Computed values

[PBEsol] Au (Fm-3m), (111) slab, 16.5 Å film: D(E) averaged from about 0.2 eV below to about 0.2 eV above E_F = 0.302 states/eV per atom
[PET-OMat-S (machine-learned potential)] Cr3Si-type Mo3Al, germanium-on-aluminum substitution, 1 in 8: substitution energy E_sub = 0.00 eV
[PBEsol] Sn3SiGeC3 (P3m1): cell volume per atom = 16.7 Å^3/atom
[r2SCAN+D3(BJ)] tetragonal SrC2 (I4/mmm), (110) surface, 8.7 Å film: calculated minimum direct band gap = 2.558 eV
[PBEsol] CsCl, (001) film, about 14 Å thick, with Tl for the outermost Cs: average nearest-neighbour interatomic distance = 3.109 Å, thickness d from the bottommost to the topmost atom = 9.796 Å, nearest-neighbour distance from a substitution site to the rest of the slab = 3.007 Å
[PBE+D3(BJ)] cubic K2SiF6 (Fm-3m), (110) slab, 11.5 Å film: ionization potential (IP) = 8.30 eV
[r2SCAN] Pd2GeSi (P2_1), (100) slab, 9.8 Å film: D(E) averaged from about 0.2 eV below to about 0.2 eV above E_F = 0.323 states/eV per atom
[PBE] Cs4Li2InGaCl12 (I4/mmm) (remark: doubtful: it includes the strain energy of another functional's geometry): formation energy = -1.61 eV/atom
[PET-MAD-S 1.6 (machine-learned potential)] Sc3In2AlN6 (C2/m): lowest zone-centre optic mode frequency (negative when imaginary) = 119.2 1/cm
[LDA] ZrTiS4 (P-3m1), neutral Zr interstitial, under +1% of biaxial strain in the (0001) plane, 24-atom cell: calculated E_LUMO − E_HOMO = 0.000 eV
[PBEsol] Ga3InP3As (P1): mass per unit volume = 4.646 g/cc, average nearest-neighbour interatomic distance = 2.383 Å, In–neighbour distance averaged over the 4 closest atoms = 2.520 Å
[SevenNet-l3i5 (machine-learned potential)] Ge2BiSbTe5 (Cm), (010) slab, 6.1 Å film: γ_surf = 0.06 J m-2
[PBE] rutile TiO2 (P42/mnm), (100) surface, 9.3 Å film: average nearest-neighbour interatomic distance = 1.857 Å, film thickness (nucleus to nucleus) = 8.921 Å, minimum nearest-neighbour distance = 1.839 Å
[PBE] CSi7 (Amm2), neutral carbon monovacancy, 32-atom cell: mean radial shift ⟨Δr⟩ of the defect's first neighbours (negative if inward) = 0.069 Å, maximum host-atom displacement Δr_max = 0.303 Å
[rigid-ion Morse (force field)] MgZn2O3 (P3m1): cell volume per atom = 11.8 Å^3/atom
[LDA] beta-WP2, (010) slab, 5.5 Å film: workfunction = 5.21 eV
[r2SCAN] Li2Ga (Cmcm), neutral Li vacancy (8-fold site), 36-atom cell: mean radial shift ⟨Δr⟩ of the defect's first neighbours (negative if inward) = -0.274 Å, maximum host-atom displacement Δr_max = 0.681 Å
[PBE] tetra-auricupride (AuCu): D(E) averaged from about 0.2 eV below to about 0.2 eV above E_F = 0.309 states/eV per atom, mean carrier speed at the Fermi energy = 10.47 10⁵ m/s
[PBE] PbSrNb2O6 (I-42m), (100) surface, 5.7 Å film: workfunction = 2.92 eV
[PET-OMat-S (machine-learned potential)] diamond cubic Si (Fd-3m), neutral monovacancy, 32-atom cell, from the pure elements: energy of formation = 3.72 eV [experiment: Si (Fd-3m): vacancy formation energy = 3.6 eV (EPR)]
[r2SCAN] Sr3Sn2O7 (Cmcm), antimony-on-tin substitution, 1 in 4: unit-cell edge length a = 20.67 Å, lattice constant b = 5.850 Å, unit cell dimension c = 5.766 Å, mean dopant–neighbour distance over the 6 closest atoms = 2.053 Å, relative change in volume per atom = 1.740 %
[HSE06@PBE] HfPtS4 (C2/m), two-dimensional structure, 2 layers: electron affinity (EA) = 5.02 eV
[HSE06] Sc3AlN4 (R-3m), (11-20) surface, 6.2 Å film: ionization potential (IP) = 4.27 eV
[PBEsol] B1 MgO, (110) slab, 16.4 Å film: average nearest-neighbour interatomic distance = 2.068 Å, film thickness (nucleus to nucleus) = 14.81 Å, minimum nearest-neighbour distance = 2.007 Å
[PBE+D3(BJ)] WTe2 (Pmn21), Sb substituting for Te (site 4 of 4), 12.5% Sb: D(E) averaged from about 0.4 eV below to about 0.4 eV above E_F = 0.300 states/eV per atom
[LAK] rutile HfO2 (P42/mnm): calculated E_g = 4.70 eV [experiment: HfO2 (phase not stated): band gap = 6.0 eV]
[PBE] ZnHgSeTe (Pmm2), iodine-on-tellurium substitution, 25% I: unit-cell edge length a = 4.301 Å, lattice constant b = 4.480 Å, unit cell dimension c = 6.394 Å, mean dopant–neighbour distance over the 4 closest atoms = 3.024 Å, relative change in volume per atom = 3.378 %
[LDA] InGaAs2 (P3m1), (11-20) slab, 8.4 Å film: calculated E_g = 1.05 eV [experiment: Ga0.5In0.5As (alloy, F-43m): band gap = 0.72 eV (polycrystal, 300 K, direct, n = 5e16 to 2.5e18 cm-3, photoconductivity)]
[PBE] monoclinic CuF2 (P2_1/c), (001) slab, 11.7 Å film: D(E) averaged from about 0.2 eV below to about 0.2 eV above E_F = 0.711 states/eV per atom
[PBE] Zr2TiSnN4Cl4 (Fmm2), tantalum-on-zirconium substitution, 1 in 6 (remark: doubtful: it includes the strain energy of another functional's geometry): substitution energy E_sub = 1.26 eV
[PBEsol] Fe3Co3O8 (R-3m): unit-cell edge length a = 5.679 Å, unit cell dimension c = 13.96 Å
[PBE] BaLu2Zr (P-6m2), (11-20) slab, 3.5 Å film: calculated E_g = 0.00 eV